Simulation summary

amorphous SiO2 surface with an OH density of 4.1 nm⁻², reaction O-H* + HfCp(NMe2)3 → O-Hf(C5H5)(NMe2)2* + HNMe2 (HfCp(NMe2)3 = (cyclopentadienyl)tris(dimethylamido)hafnium) at a full inhibitor layer of acetic acid (bound by AcOH + OH* → C2H3O2* + H2O; 3.4 per nm²), less one molecule per cell,, in-plane cell area 1.45 nm², pressure of the gas 10 Pa
functional: transition-state theory on rev-vdW-DF2//r2SCAN+rVV10
remark: not checked against measurements; from a constrained structure, not a true saddle; one patch of a glass that a learned potential made; the slab has a lower form; with estimated vibrations
kB T² d ln k/dT for the reaction from the adsorbed state at 250 °C: 0.61 eV
log10 of the rate constant from the adsorbed state in s⁻¹ at 250 °C: 4.4
lg(k_rev/s⁻¹), T = 250 °C: 2.3
log10 of the reaction probability per impingement at T = 250 °C: -8.2